Calculated properties

ZrTiCu2 [Amm2], (100) plane strained biaxially by +1.6% by PBEsol -> cell parameter a 3.968 Å, b 3.071 Å, lattice parameter c 10.37 Å, density ρ 6.995 g cm⁻³, mean nearest-neighbor separation 2.559 Å, minimum first-shell coordination distance d_min of Zr 2.699 Å
FeCoB2 [Cc] by r2SCAN (remark: doubtful: it includes the strain energy of another functional's geometry) -> formation energy -0.22 eV/atom
SrSiN2 [P-6m2] by optB88-vdW -> average DOS within approximately ±0.2 eV of the Fermi level 0.514 states/eV per atom, Fermi velocity averaged over the Fermi surface 4.753 10⁵ m/s
Cs4SnGeBr12 [R-3m] by SevenNet-0 (machine-learned potential) -> elastic modulus C44 2.35 GPa
tetragonal hafnium oxide, (110) plane strained biaxially by -1.5% by PBE -> static dielectric constant κ 77.4; vs measured: unstrained HfO2 (phase not stated): static permittivity 25 (298 K)
AuAlSSe [R3m] by PBEsol (remark: doubtful: it includes the strain energy of another functional's geometry) -> formation energy -0.40 eV/atom
L10 NiPt [P4/mmm], spins ferromagnetic by LDA -> total magnetic moment per atom 0.24 μB/atom; vs measured: NiPt (disordered, Fm-3m): saturation moment per atom 0.25 μB (disordered, vibrating sample magnetometer)
thallium phosphide (TlP) [Pm-3m] by PBEsol -> formation energy 0.52 eV/atom